DFT results

Crystal; Symmetry; Case; Method; Remark; Magnetization M [μB per atom]
CrPt9Ag2; P4/mmm; -; HISS; -; 0.27
Pt₂S₆SeTeV₂; P1; -; rVV10; -; 0.16
MnNi₄Sc; F-43m; -; rMS-RPBEl; -; 0.91
K2OsBr6; Fm-3m; +1% uniaxial strain along [111]; r²SCAN; -; 0.22
Ni₈Zn; I4/mmm; -; GGA-PBEsol; -; 0.41
Co₇GeSi₆; P4/mmm; -; BEEF-vdW; -; 0.27
Cr₂Mg₂O₇; C2/m; spins parallel; r²SCAN; doubtful: the cell isn't fully relaxed; 0.18
Co₄FePt; P6/mmm; +4.5% shear strain between [0001] and [11-20]; HISS; -; 1.87
FeSi₂; P6/mmm; -; optB88-vdW; -; 0.81
Ba₃CrO₉Ta₂; P-3m1; +2% uniaxial strain along [0001]; MN12-SX; -; 0.13
Cr₃Ge; Fm-3m; +1% biaxial strain in the (111) plane, other dimensions held; HSE; -; 0.50
Cr₂O₅Sr; P2₁/m; -; TASK; -; 0.00